Computed values

PET-MAD-S 1.6 (machine-learned potential) run on Mo3Sb (Pm-3n), biaxially strained by +2% in the (001) plane finished: E_strained − E_unstrained = 17.64 meV/atom, mean in-plane stress σ∥ (positive = tensile) = 8.433 GPa
PET-OMat-S (machine-learned potential) run on HgZnCd4Se5Te (Cm), -1.5% axial strain in the [001] direction finished: E_strained − E_unstrained = 0.793 meV/atom, uniaxial stress σ (positive in tension) = -0.570 GPa